3C-SiC (F-43m), Pd on Si's site, charge +2, no free-carrier scattering, 1e20 defects/cm³ by r²SCAN + T-matrix and Boltzmann transport (remark: this method missed its lab check on dopants that give free carriers) => mean phonon-defect scattering rate from the mass change alone (2 THz) 0.64 ns⁻¹, mean phonon-defect scattering rate from the mass change alone (3 THz) 4.8 ns⁻¹, mean phonon-defect scattering rate from the mass change alone (4 THz) 30 ns⁻¹, mean phonon-defect scattering rate from the mass change alone (6 THz) 360 ns⁻¹, mean phonon-defect scattering rate from the mass change alone (8 THz) 89 ns⁻¹, mean phonon-defect scattering rate from the mass change alone (12 THz) 57 ns⁻¹